crystal & space group & case & method & surface formation energy [J/m2] \\
\hline
(310) tetragonal Sn2GaBr5 surface & I4/mcm, no. 140 & - & r2SCAN+rVV10 & 0.23 \\
(100) orthorhombic Cu4MnGd surface & Cmmm, no. 65 & - & r²SCAN & 1.53 \\
(100) orthorhombic FeSeS surface & Pbca, no. 61 & treated as non-magnetic & r2SCAN+rVV10 & 1.18 \\
(10-12) hexagonal Ni3U surface & P63/mmc, no. 194 & - & r²SCAN & 1.78 \\